{"formula": "C14H8Cl2N2O2", "sg": "No. 14", "xc": "r²SCAN with spin–orbit coupling", "spin splitting ΔEVB [meV]": 0.00, "spin-splitting parameter α of the valence band [eV Å]": 0.00, "spin-orbit-induced spin splitting in the conduction band [meV]": 0.00, "conduction-band spin-splitting coefficient α [eV Å]": 0.00}
{"formula": "Gd2FeC2", "sg": "No. 12", "xc": "r²SCAN", "ΔEf [eV per atom]": -0.26}
{"formula": "Ba10LaBi9O30", "sg": "No. 2", "xc": "r²SCAN with spin–orbit coupling", "spin splitting ΔEVB [meV]": 0.00, "spin-splitting parameter α of the valence band [eV Å]": 0.00, "spin-orbit-induced spin splitting in the conduction band [meV]": 0.00, "conduction-band spin-splitting coefficient α [eV Å]": 0.00}
{"formula": "MgZr2Ir9", "sg": "No. 123", "xc": "r²SCAN", "volume per atom [A^3/atom]": 15.2}
{"formula": "AgMnF4", "sg": "No. 109", "xc": "r²SCAN+U shifted to the HSE06 gap", "ordinary-ray index of refraction at a wavelength of 589 nm": 1.93, "refractive index for 589 nm light polarised parallel to the c-axis": 1.89}
{"formula": "C6H14N4O6Zn", "sg": "P-1", "xc": "HSE06", "computed Eg^dir [eV]": 6.59, "computed energy gap including spin-orbit interaction [eV]": 6.57}
{"formula": "Cu11As3", "sg": "Amm2", "xc": "r²SCAN", "real permittivity ε′ at 633 nm": -4.2, "imaginary part of the dielectric function at 633 nm": 24}
{"formula": "SrNiAs", "sg": "No. 194", "xc": "r²SCAN", "Ni 3d electron count per atom (filled states)": 9.0, "band center ε_3d − EF of occupied Ni states [eV]": -1.40, "As 4s electron count per atom (filled states)": 1.7, "band center ε_4s − EF of occupied As states [eV]": -10.92, "As 4p electron count per atom (filled states)": 4.4, "band center ε_4p − EF of occupied As states [eV]": -2.95}
{"formula": "Y3ZnC3", "sg": "Pmma", "xc": "r²SCAN+rVV10", "resistivity–mean free path product along the worst axis [×10⁻¹⁶ Ω m²]": 92.4}
{"formula": "CsYTiS4", "sg": "P21/m", "xc": "r²SCAN+rVV10 shifted to the HSE06 gap", "static refractive index n(0)": 2.26, "electronic dielectric constant": 5.11, "n at 589 nm": 2.40, "long-wavelength Δn": 0.103, "birefringence value (Δn) at λ = 589 nm": 0.141, "Vd": 11}
{"formula": "Na2B2O4(OH)4·6H2O", "sg": "P-1", "xc": "r²SCAN+rVV10", "elastic stiffness C24 [GPa]": 2.4, "elastic stiffness C25 [GPa]": -6.1, "elastic stiffness C26 [GPa]": 2.9, "elastic stiffness C34 [GPa]": -1.4, "elastic stiffness C35 [GPa]": -5.0, "elastic stiffness C36 [GPa]": 1.6}
{"formula": "CaPbMnCl6", "sg": "No. 163", "xc": "r²SCAN+U+rVV10", "energy above hull (E_hull) [meV/atom]": 30, "mass per unit volume [g/cm³]": 3.52, "ΔHf (incl. SOC) [eV per atom]": -1.853}
{"formula": "Ni2AuGe4", "sg": "No. 166", "xc": "r²SCAN", "volume per atom [A^3/atom]": 15.8}
{"formula": "Ra2CuO2Cl", "sg": "No. 166", "xc": "r²SCAN+rVV10 shifted to the HSE06 gap", "ordinary-ray index of refraction at a wavelength of 589 nm": 1.91, "refractive index for 589 nm light polarised parallel to the c-axis": 1.84}
{"formula": "HfTi7N8", "sg": "Fm-3m", "xc": "r²SCAN", "average imaginary part of the interband relative permittivity (800–2500 nm)": 8.5}
{"formula": "ScZr4S8", "sg": "No. 166", "xc": "r²SCAN", "hyperbolic bandwidth [eV]": 0.31, "average imaginary part of the interband relative permittivity (800–2500 nm)": 3.5}
{"formula": "SrAu6Ge4", "sg": "No. 121", "xc": "r²SCAN", "average Bader volume of Sr [Å3]": 19.0, "average Bader volume of Au [Å3]": 23.6, "average Bader volume of Ge [Å3]": 17.5}
{"formula": "La2Rh3Ga2", "sg": "Cmcm", "xc": "r²SCAN", "spectral reflectance R(λ) at 450 nm [%]": 52, "spectral reflectance R(λ) at 550 nm [%]": 54, "spectral reflectance R(λ) at 633 nm [%]": 57, "spectral reflectance R(λ) at 650 nm [%]": 58}
{"formula": "RhPtZn2", "sg": "Fm-3m", "xc": "r²SCAN", "free-carrier plasma energy without interband screening [eV]": 6.03, "energy of the lowest-lying plasmon [eV]": 19.43, "Q_LSP (−ε′/ε″) at 633 nm": 0.08, "solar absorptance at zero transmittance [%]": 41, "luminous transmittance of a 10 nm thick film [%]": 26, "average imaginary part of the interband relative permittivity (800–2500 nm)": 18}
{"formula": "Hf3ZrCN3", "sg": "No. 221", "xc": "r²SCAN", "spectral reflectance R(λ) at 450 nm [%]": 30, "spectral reflectance R(λ) at 550 nm [%]": 81, "spectral reflectance R(λ) at 633 nm [%]": 86, "spectral reflectance R(λ) at 650 nm [%]": 87}
{"formula": "Nb3Ge (triniobium germanide)", "sg": "No. 86", "xc": "r²SCAN", "niobium 4d density of states at the Fermi energy per eV per niobium atom": 0.69, "germanium 4s density of states at the Fermi energy per eV per germanium atom": 0.012, "germanium 4p density of states at the Fermi energy per eV per germanium atom": 0.10}
{"formula": "Ba2Sr3CaTe6", "sg": "No. 12", "xc": "r²SCAN+rVV10", "average Ba Bader charge [e]": 1.39, "average Sr Bader charge [e]": 1.49, "average Ca Bader charge [e]": 1.51, "average Te Bader charge [e]": -1.46}
{"formula": "Y6AsTe2Se3", "sg": "C2/m", "xc": "r²SCAN+rVV10", "resistivity–mean free path product along the worst axis [×10⁻¹⁶ Ω m²]": 30.6}
{"formula": "BaLaCuCoO5", "sg": "P4mm", "xc": "r²SCAN+U shifted to the HSE06 gap", "ordinary-ray index of refraction at a wavelength of 589 nm": 2.69, "refractive index for 589 nm light polarised parallel to the c-axis": 2.42}